According to optB88-vdW, a nanosheet of WMoS2Se2 (space group Cm, no. 8) (2 layers) (remark: doubtful) has a VBM depth below vacuum of 5.43 eV.